r²SCAN gives Ba4Cu2O9Sc2 [Fmmm, orthorhombic] a formation energy of -2.70 eV/atom. PBEsol predicts that FeLiP [P4/nmm, tetragonal] has a formation energy of -0.71 eV/atom. r²SCAN predicts that Cu6Rh [R-3m, rhombohedral] has a formation energy of 0.04 eV/atom. HSE06 gives FeLaO6Te [P312, trigonal] a formation energy of -2.04 eV/atom. r²SCAN+rVV10 gives Ca5Ge2Bi [I4/mcm] a formation energy of -0.87 eV/atom. r²SCAN+rVV10 predicts that Cd3FeSb16Sn8Zn4 [I-4, tetragonal] has a formation energy of -0.03 eV/atom. r²SCAN predicts that InNSc2 [Cmcm, orthorhombic] has a formation energy of -1.29 eV/atom. r²SCAN gives Ag2P2Si [I-42d, tetragonal] a formation energy of 0.10 eV/atom. r²SCAN predicts that Cu2PdZn5 [I4/mmm, tetragonal] has a formation energy of -0.20 eV/atom. r²SCAN predicts that HfMg2Zr2 [R-3m, rhombohedral] has a formation energy of 0.04 eV/atom. r²SCAN predicts that AuY [Cmcm, orthorhombic] has a formation energy of -0.96 eV/atom. r²SCAN0 gives BiMg8Sc15O32 [R-3m] (no spin) a formation energy of -3.48 eV/atom. r²SCAN+rVV10 predicts that NiSe7Ta2 [C2/m, monoclinic] has a formation energy of -0.70 eV/atom. r²SCAN gives AlFe4Ge [P3m1, trigonal] a formation energy of -0.05 eV/atom. r²SCAN+rVV10 gives tantalum monosulfide [P-6m2, hexagonal] a formation energy of -0.85 eV/atom. r²SCAN predicts that AuHf48Mg15N16 [Fmm2, orthorhombic] has a formation energy of -0.76 eV/atom. r²SCAN predicts that C8La8NiZn7 [Cm, monoclinic] has a formation energy of -0.32 eV/atom. HSE06 predicts that MgCd3S4 [Pmn21] has a formation energy of -0.98 eV/atom. r²SCAN+rVV10 predicts that SSb4Sc5 [I4/mmm, tetragonal] has a formation energy of -1.28 eV/atom. r²SCAN+rVV10 predicts that Ta2Te3 [P63/mmc] (no spin) has a formation energy of -0.31 eV/atom. LDA gives GaTi8N4 [I4/m] a formation energy of -1.53 eV/atom. r²SCAN predicts that InOSr3 [Pm-3m, cubic] has a formation energy of -1.46 eV/atom. r²SCAN predicts that C2UZr [R-3m, rhombohedral] (treated as non-magnetic) has a formation energy of -0.63 eV/atom. r²SCAN gives FeSn2 [I4/mcm] a formation energy of 0.13 eV/atom. r²SCAN+rVV10 predicts that NbSe5 [P-1, triclinic] (treated as non-magnetic) has a formation energy of -0.48 eV/atom. r²SCAN gives TiTa2Mo [F-43m] a formation energy of 0.01 eV/atom. r²SCAN+U gives CuGdO8W2 [P-1, triclinic] a formation energy of -2.39 eV/atom. r²SCAN+rVV10 gives Ni3Se8 [R-3, rhombohedral] a formation energy of -0.26 eV/atom. r²SCAN+rVV10 predicts that CdNa2Te2 [Ibam, orthorhombic] has a formation energy of -0.86 eV/atom. r²SCAN predicts that inverse perovskite InNNd3 has a formation energy of -1.04 eV/atom. r²SCAN predicts that Cu2ErGe2 [I4/mmm, tetragonal] has a formation energy of -0.53 eV/atom. r²SCAN gives shandite Rh3S2Tl2 a formation energy of -0.41 eV/atom.